DFT results

crystal & space group & theory & theoretical E$_{g}$ [eV] \\
\hline
lutetium zirconium arsenide Lu$_{3}$ZrAs$_{4}$ & Cmmm, #65 & HSE06 & 0.00 \\